First-principles data

Compound & Symmetry & Case & Theory & Remark & Result \\
\hline
orthorhombic Zn₄PtIr₂ & Cmmm & - & GGA-PBEsol & - & theoretical band gap 0.0 eV \\
cubic VAg₃Te₄ & P4̄3m & +1% biaxial strain in the (110) plane & HISS & - & volume 35 Å³ per atom \\
Pb2Si2CGe3 & Cm & - & PET-OMAD-S (machine-learned potential) & - & elastic Debye temperature 249.6 K \\
orthorhombic SnGe₄Si & Imm2 & - & HSE06 hybrid DFT & - & energy of formation 0.1 eV per atom \\
monoclinic Ni₁₀PdMn & C2/m & - & MACE-MPA-0 (machine-learned potential) & without LO-TO splitting & top optical phonon 274 cm⁻¹ \\
rhombohedral V₂NbC₂ & R3̄m & - & r²SCAN+SOC & - & density of states within about 0.2 eV of the Fermi level 0.494 states/eV per atom \\
NaLiBe2As2 & P-3m1 & - & r²SCAN+rVV10 & - & theoretical smallest direct gap 2.314 eV \\
monoclinic Al₂In₃Sc₃N₈ & P2/m & -3% uniaxial strain along [010], other dimensions held & HSE06 hybrid DFT & - & theoretical smallest direct gap 3.498 eV \\
antifluorite lithia & - & +4.5% uniaxial strain along [111], other dimensions held & DFT-LDA & - & hole mass (harmonic mean over directions) 1.385 m_e; energy relative to the unstrained cell 7.819 meV/atom; uniaxial stress, positive in tension 6.857 GPa \\
tetragonal V₃HfP₂ & I4mm & - & AM05 & - & energy of formation -0.9 eV per atom \\
trigonal Mn₂CaP₂ & P3̄m1 & -1.5% uniaxial strain along [0001] & HISS & doubtful & energy relative to the unstrained cell 1.516 meV/atom; uniaxial stress, positive in tension -1.529 GPa \\
trigonal TaSnAsO₆ & P312 & - & LDA+U & without LO-TO splitting & top optical phonon 783 cm⁻¹ \\